ZnIrLa, (11-20)-oriented film, thickness ≈ 11 Å, Co substituted for the outermost Ir by DFT (PBEsol) => WF 3.3 eV
NiSrK2N6O12 [Fm-3, #202], neutral nitrogen vacancy (VN), 44 atoms per supercell by HSE06 hybrid DFT => maximum local spin moment 1.597 Bohr magnetons
Zn3TeSe2 [I2_12_12_1, #24] by Stillinger-Weber (force field) => G_VRH 23.93 GPa, Young's modulus E in the Hill approximation 65.68 GPa, highest Γ-point phonon frequency of the simulation cell 289.1 1/cm, formation energy referenced to the P6422 phases of ZnTe and ZnSe 22.41 meV/atom, polycrystalline Poisson's ratio ν (Hill average) 0.372, speed of sound (longitudinal, polycrystalline) 4.550 km s⁻¹
Pt2Ni2Cu2Al9 [P-3m1], Sn substituting for Al (next to 6 Ni), 1 in 27 by r2SCAN meta-GGA => substitution energy E_sub 1.1 eV
Ni7SiAl8 [I4/mmm, #139], pair in the close arrangement by DFT-LDA (remark: doubtful: it includes the strain energy of another functional's geometry) => E_int of the pair (< 0 for attraction) 0.082 eV
BiTaO4 [P-1], Ga substituting for Bi (site 1 of 2), 1 in 4 by DFT (PBEsol) => substitution energy E_sub -0.5 eV
B11 TiAu [P4/nmm], Ga substituting for Ti, 1 in 16 by r2SCAN meta-GGA => a-axis lattice constant 3.317 Å, unit-cell edge length c 6.104 Å, ⟨dNN⟩ (dopant site, 14-fold coordination) 2.977 Å, relative change in volume per atom -0.215 %
Cu2C3S3 [P-1], Pt substituting for S (site 2 of 3), 1 in 12 by HSE06 hybrid DFT => substitution energy E_sub 2.1 eV
CoCu2 [I4/mmm], (001) surface, 16.5 Å film by r2SCAN meta-GGA => magnetic moment per atom 0.6 μB/atom
Zn4SSe3 [Amm2, #38], tellurium incorporated on the sulfur sublattice (TeS), 25% Te-doped by HSE06 hybrid DFT => a-axis lattice constant 4.014 Å, unit cell dimension b 8.033 Å, unit-cell edge length c 11.34 Å, ⟨dNN⟩ (dopant site, 4-fold coordination) 2.612 Å, relative change in volume per atom 2.353 %
In8Bi4SeS3 [C222] by r2SCAN meta-GGA => mean S–neighbor distance (6 nearest neighbors) 2.919 Å
BeGeN2(010) surface [Pna2_1, #33], 14.8 Å slab by r2SCAN+rVV10 => IP 6.3 eV
Zn2CdMgSe4 [Pmm2, #25], mercury incorporated on the magnesium sublattice (HgMg), sublattice concentration 1/4 by PET-OMat-S+D3(BJ) (machine-learned potential) => substitution energy E_sub 2.2 eV
Cu8YMg3 [Cm, #8] by HSE06 hybrid DFT => DOS near EF (about ±0.4 eV) 0.384 states/eV per atom
Bi2SSe2(001) surface [Pnma, #62], 11.5 Å slab by MS0 (remark: doubtful: it includes the strain energy of another functional's geometry) => γ_surf 0.2 J/m²
AuAgRbCsSSe [P1, #1] by HSE06 hybrid DFT (remark: doubtful: the cells may differ in a second way, such as a distortion that only some of them made, so their differences needn't come from the stated change) => volumetric mass density 4.479 g/cm³
Ga3AlIr2Zr2 [Cm, #8] by DFT (PBEsol) => atomic volume 17 Å^3/atom
NiMoB2 [P2_1/m, #11] by HSE06 hybrid DFT => DOS near EF (about ±0.2 eV) 0.195 states/eV per atom
PdRu3Sc4 [P4/mmm, #123], neutral ruthenium vacancy (VRu) (site 2 of 3), 32 atoms per supercell by OFR2 => DOS near EF (about ±0.4 eV) 0.509 states/eV per atom
potassium hydrogen selenite [P-1, #2], nitrogen incorporated on the oxygen sublattice (NO) (next to 1 H and 1 Se), sublattice concentration 1/12 by DFT (PBEsol) => total spin moment per cell 1 Bohr magnetons, maximum local spin moment 0.363 Bohr magnetons
BiSb2GaSe6, free-standing 2D crystal by HSEsol => theoretical width of the largest electronic gap close to EF 0.994 eV, theoretical gap between the highest occupied and lowest unoccupied levels 0.994 eV
K3WS4 [I-43m], neutral K vacancy, 32-atom cell, from the pure elements by DFT (PBEsol) => E_form 1.0 eV
NiCuZnAl [F-43m], (110) surface, 4.1 Å film by DFT-LDA => DOS near EF (about ±0.2 eV) 0.575 states/eV per atom
PdPt5Ge2Si [Amm2, #38] by r2SCAN meta-GGA (remark: doubtful: the k-mesh, or the interpolation on it, may be too coarse) => DOS near EF (about ±0.2 eV) 0.240 states/eV per atom
TiW2SiC4 [P3m1, #156] by optB86b-vdW => DOS near EF (about ±0.2 eV) 0.482 states/eV per atom
In2B2PAs3 [Cm, #8] by r2SCAN meta-GGA => formation energy 0.1 eV/atom
Si2GeSn [P1, #1], arsenic incorporated on the tin sublattice (AsSn) (next to 4 Si), sublattice concentration 1/8 by HSE06 hybrid DFT (remark: doubtful: it includes the strain energy of another functional's geometry) => substitution energy E_sub -0.3 eV
In4PAs3 [R-3m, #166] by DFT-LDA => DOS near EF (about ±0.2 eV) 0.564 states/eV per atom
AuCu [Pmma], Ga substituting for Au, 1 in 16 by PET-OMat-S (machine-learned potential) => substitution energy E_sub -0.1 eV
SnV [P6/mmm, #191] by PET-OMat-S (machine-learned potential) => atomic volume 20 Å^3/atom
zinc-blende magnesium telluride, sodium incorporated on the magnesium sublattice (NaMg), sublattice concentration 1/16 by DFT (PBEsol) => maximum local spin moment 0.085 Bohr magnetons
Cu5Ti [F-43m, #216] by SevenNet-l3i5 (machine-learned potential) => bulk modulus B0 162 GPa